First-principles data

With harmonic transition-state theory on rev-vdW-DF2, we obtain for the reaction IrH(PF3)3* → IrH(PF3)2* + PF3* on Si-terminated IrSi(011) (axes b < a < c) (remark: this method missed its lab check on barriers) a 200 °C forward rate constant, log10(k/s⁻¹) of 4.0, a 300 °C forward rate constant, log10(k/s⁻¹) of 5.7, a 400 °C forward rate constant, log10(k/s⁻¹) of 6.9 and a log10 of the reverse rate constant in s⁻¹ at 300 °C, per site at unit coverages of -1.4.

With harmonic transition-state theory on optB88-vdW//rev-vdW-DF2, we obtain for CH2CHCHC* → CHCHCHC* + H* on Ru(0001) (remark: the same calculation in rev-vdW-DF2 missed its lab check on barriers) a 200 °C forward rate constant, log10(k/s⁻¹) of 9.5, a 300 °C forward rate constant, log10(k/s⁻¹) of 10.0, a 400 °C forward rate constant, log10(k/s⁻¹) of 10.4 and a log10 of the reverse rate constant in s⁻¹ at 300 °C, per site at unit coverages of 6.3.

With harmonic transition-state theory on rev-vdW-DF2, we obtain for the bond-breaking step that turns adsorbed AlFI3 into adsorbed AlI3 plus fluorine adatom on Al/Ir-terminated IrAl(110) (remark: this method missed its lab check on barriers; a bond is so stretched that an adsorbate may be little more than its pieces; the barrier may be far too high, as the path may not begin at the reactant's lowest pose; only an estimate, as no saddle converged) a 200 °C forward rate constant, log10(k/s⁻¹) of -6.0, a 300 °C forward rate constant, log10(k/s⁻¹) of -2.7 and a 400 °C forward rate constant, log10(k/s⁻¹) of -0.5.

With harmonic transition-state theory on RPBE//rev-vdW-DF2, we obtain for CCHCHCO* → CCHCHC* + O* on Rh(211) a 200 °C forward rate constant, log10(k/s⁻¹) of 0.7, a 300 °C forward rate constant, log10(k/s⁻¹) of 2.8, a 400 °C forward rate constant, log10(k/s⁻¹) of 4.2 and a log10 of the reverse rate constant in s⁻¹ at 300 °C, per site at unit coverages of 0.8.